Calculations on Y2HfZrP4 (space group P2/m) with r²SCAN yield a mean Bader basin volume (Y) of 14.6 Å³, a mean Bader basin volume (Hf) of 13.6 Å³, a mean Bader basin volume (Zr) of 13.8 Å³ and a mean Bader basin volume (P) of 26.3 Å³. With r²SCAN, we obtain for 9R-BaRhO3 a mean Bader basin volume (Ba) of 22.5 Å³, a mean Bader basin volume (Rh) of 10.5 Å³ and a mean Bader basin volume (O) of 12.3 Å³.